Computed values

Al(100)/CdSiAs$_{2}$(110) junction
functional: r²SCAN+rVV10
remark: this method failed a lab check: work of separation
interface separation energy: 1.07 J m-2

PrMg$_{2}$(111)/Au(111) junction
functional: r²SCAN+rVV10
interface separation energy: 2.82 J m-2
d$_{min}$ (film–substrate): 2.61 angstrom
work function of the film minus that of the substrate: -1.34 eV

ZrTe$_{2}$(0001)/CsPbCl$_{3}$(100) junction
functional: r²SCAN+rVV10
remark: this method failed a lab check: work of separation
interface separation energy: 0.255 J m-2

Lu(0001)/NdPt$_{2}$(111) junction
functional: r²SCAN+rVV10
interface separation energy: 3.30 J m-2
d$_{min}$ (film–substrate): 2.63 angstrom
work function of the film minus that of the substrate: -0.589 eV

ZrCl$_{2}$(0001)/Sr$_{2}$PdO$_{3}$(001) junction
functional: r²SCAN+rVV10
interface separation energy: 0.321 J m-2
d$_{min}$ (film–substrate): 3.17 angstrom
interfacial dipole energy: 0.276 eV

C2/m CuAl(001) on I4/mcm Cr5B3(112)
functional: r²SCAN+rVV10
interface separation energy: 4.17 J m-2
d$_{min}$ (film–substrate): 2.00 angstrom
work function of the film minus that of the substrate: 0.463 eV

MgSe$_{2}$(110)/HfS$_{3}$(001) junction
functional: r²SCAN+rVV10
interface separation energy: 0.270 J m-2
d$_{min}$ (film–substrate): 3.07 angstrom
interfacial dipole energy: 0.256 eV

CuInS$_{2}$(110)/MoO$_{3}$(100) junction
functional: r²SCAN+rVV10
interface separation energy: 0.450 J m-2
d$_{min}$ (film–substrate): 2.00 angstrom
interfacial dipole energy: -1.37 eV

ZrSi$_{2}$(010)/IrAs$_{3}$(100) junction
functional: r²SCAN+rVV10
remark: this method failed a lab check: work of separation
interface separation energy: 2.41 J m-2

P-3m1 Hf2N2S(0001) on I41/amd YVO4(100)
functional: r²SCAN+rVV10
interface separation energy: 1.14 J m-2
d$_{min}$ (film–substrate): 2.09 angstrom
interfacial dipole energy: 0.501 eV

ZnO(10$\bar{1}$0)/Ca$_{2}$ZnN$_{2}$(110) junction
functional: r²SCAN+rVV10
interface separation energy: 1.60 J m-2
d$_{min}$ (film–substrate): 2.14 angstrom
interfacial dipole energy: 2.18 eV

P-3m1 Sc2C(10-10) on P63/mmc SrCuAs(11-20), fit 3
functional: r²SCAN+rVV10
remark: this method failed a lab check: work of separation
interface separation energy: 1.78 J m-2

R-3c InF3(10-14) on I4/mmm Ba2HfS4(001)
functional: r²SCAN+rVV10
interface separation energy: 1.27 J m-2
d$_{min}$ (film–substrate): 2.44 angstrom
interfacial dipole energy: 2.46 eV

Ta$_{2}$N(10$\bar{1}$0)/CoSi$_{2}$(110) junction
functional: r²SCAN+rVV10
interface separation energy: 3.56 J m-2
d$_{min}$ (film–substrate): 2.02 angstrom
work function of the film minus that of the substrate: -0.747 eV

Bi$_{4}$Se$_{3}$(0001)/ZrSi$_{2}$(010) junction, fit 3
functional: r²SCAN+rVV10
interface separation energy: 1.90 J m-2
d$_{min}$ (film–substrate): 2.63 angstrom
work function of the film minus that of the substrate: 1.74 eV

Ta$_{2}$B(001)/Al(100) junction
functional: r²SCAN+rVV10
interface separation energy: 3.93 J m-2
d$_{min}$ (film–substrate): 2.70 angstrom
work function of the film minus that of the substrate: 0.784 eV